SevenNet-0 (machine-learned potential) predicts that Nb5B6 (Cmmm) has a volume of 10.9 A^3/atom. PBEsol gives NbMoSi4 (Cmme) a volume of 13.9 A^3/atom. PBEsol gives MgZn4O5 (C2/m) (uniaxial strain ε = +2.25% along [001]) an elastic strain energy of 3.686 meV atom⁻¹ and a uniaxial stress σ (positive in tension) of 5.507 GPa. PBE gives tungsten trioxide (WO3) (P4/nmm) (remark: without LO-TO splitting) a highest optical phonon frequency at Γ of 1011 cm⁻¹. revPBE gives ZrSiC2 (P3m1) (remark: doubtful: it includes the strain energy of another functional's geometry) a ΔHf of -0.10 eV per atom. PBEsol predicts that TiNiSi2 (P4/mmm) (+1.5% biaxial strain parallel to (110)) has a cell length a of 3.780 Å, a unit cell dimension c of 3.549 Å, a volumetric mass density of 5.331 g/cc, an average nearest-neighbor distance of 2.592 Å, a minimum distance from Si to its nearest neighbors of 2.592 Å and a largest Si–ligand distance in the first coordination shell of 2.706 Å. rev-vdW-DF2 gives Sn2Mo2SSe7 (P3m1) (+1.6% biaxial strain parallel to (11-20)) a volume of 23.2 A^3/atom. PET-OMat-S (machine-learned potential) predicts that AuPd4In3 (P-6m2) (remark: without LO-TO splitting) has a highest optical phonon frequency at Γ of 191 cm⁻¹.